Computed values

When orthorhombic NaLiCu₂O₂ (Immm, orthorhombic) is calculated with r2SCAN (remark: doubtful: the cell and its end members may not have kept one structure), the enthalpy of mixing ΔH_mix from the I4/mmm end members LiCuO and NaCuO is 46.95 meV atom⁻¹.